First-principles data

[r²SCAN on HSE06 geometries] diamond (carbon), tin–oxygen defect pair (Sn(C)–O(C)), charge -1, spin 1/2, about C1 symmetry, nucleus: C with 1 O at 1.30 Å and 3 C at 1.50 to 1.55 Å, 3.06 Å from the atom with the most spin: net spin on the atom (in its Voronoi cell) = 0.037 electrons
[r²SCAN+rVV10] bare CoSi2(111), ending in a Si-Co-Si trilayer, Ta atom (bonded to 5 F, and to Co and Si of the surface) of intact adsorbed TaF5, coverage 0.91 per nm² (remark: partly dissociated, with a bond stretched by over 18%): shortest bond length Ta-F = 1.85 Å, longest bond length Ta-F = 2.31 Å, bond length Ta-Co (to the surface) = 2.48 Å, bond length Ta-Si (to the surface) = 3.11 Å, height above the adsorbate-free surface's top heavy atom = 2.1 Å